DFT results

compound & symmetry & theory & remark & result \\
\hline
TbRhO3 & Pnma & r²SCAN shifted to the HSE06 gap & - & RI (long-wavelength limit) 2.59; ion-clamped dielectric constant 6.69; n at 589 nm 2.80; long-wavelength birefringence 0.138; birefringence at 589 nm 0.194; direct-transition absorption onset at α = 1 × 10⁴ cm⁻¹ 2.81 eV \\
CaAgAs & P-62m & r2SCAN & - & Ca 3d partial density of states at the Fermi level per eV per Ca atom 0.001; Ag 4d partial density of states at the Fermi level per eV per Ag atom 0.001; As 4s partial density of states at the Fermi level per eV per As atom 0.001; As 4p partial density of states at the Fermi level per eV per As atom 0.005 \\
Ir2Tb3Ge3 & Cmcm, orthorhombic & r2SCAN & - & Ge 4p orbital occupancy per atom 2.9; mean energy of the filled germanium 4p states measured from the Fermi level -3.13 eV \\
InNi4Y & F-43m, cubic & r2SCAN & - & In 5p orbital occupancy per atom 2.3; mean energy of the filled indium 5p states measured from the Fermi level -3.61 eV \\
MnZr5Sb2 & I4/mcm, tetragonal & r2SCAN & - & d(log moment)/d(log volume) 0.89; B 111 GPa \\
Nd4Zr3TiO14 & R-3m & HSE06 & 4f levels left out & calculated band gap 4.90 eV \\
CeLiI3 & P21/m, monoclinic & r²SCAN+U & - & hole eff. mass (7° from a) 2.0 m_e; m*h,b 2.5 m_e; hole eff. mass (7° from ab-plane normal) 8.4 m_e \\
Ag4TeO5 & I4/m & r2SCAN & - & mn* parallel to the (001) plane 0.71 m_e; electron effective mass along c 0.23 m_e \\
Cu2Se3S & Pm & r2SCAN & - & E_form -0.13 eV/atom \\
Ga5Ru6Sc & Immm, orthorhombic & r2SCAN & - & zz component of the Sc electric-field-gradient tensor in its principal axis system 0.32 ×10²¹ V/m²; ηQ(Sc) 0.48; unsigned quadrupole coupling constant (QCC) of Sc 1.69 MHz; max. NQR freq. (Sc) 0.354 MHz \\
C10H7ClO & Pna21, orthorhombic & r²SCAN+rVV10 shifted to the HSE06 gap & - & direct-transition absorption onset at α = 1 × 10⁴ cm⁻¹ 3.38 eV; calculated blueshift of the absorption onset from the bandgap 0.02 eV; direct-transition absorption onset at α = 10 × 10⁴ cm⁻¹ 3.54 eV; α at 589 nm (direct transitions only) 0.00 per μm; ideal solar cell efficiency for a 0.5 μm thick absorber with direct absorption only 1.8 % \\
Sn2CuPtY & I-4m2, tetragonal & r2SCAN & - & average Bader volume of Y 17.9 Å³; average Bader volume of Pt 25.4 Å³; average Bader volume of Cu 15.7 Å³; average Bader volume of Sn 23.8 Å³ \\